Simulation summary

Task: estimate the PBEsol result for LiAgBi2O6 in R3 (remark: doubtful: the cell and its end members may not have kept one structure).
Answer: excess enthalpy over a mechanical mixture of R-3 AgBiO₃ and R-3 LiBiO₃ 7.867 meV per atom